Computed values

formula, case, method, result
polar orthorhombic (Pca21) HfO2 with Ce on 12.5% of the cation sites, "(001) film at -2% biaxial strain, one quasi-random Hf28Ce4O64 cell", r²SCAN+rVV10, "Q_Bader(Ce), mean 2.41 e; Q_Bader(Hf), mean 2.72 e; Q_Bader(O), mean -1.34 e"
Pca2₁ Hf₀.₅Zr₀.₅O₂ with 12.5% Ce on the cation sites, "clamped to the polar phase's (001) plane at -2% biaxial strain, in its own lowest orientation, one quasi-random Hf14Zr14Ce4O64 cell", r²SCAN+rVV10, "Q_Bader(Ce), mean 2.41 e; Q_Bader(Hf), mean 2.73 e; Q_Bader(Zr), mean 2.69 e; Q_Bader(O), mean -1.33 e"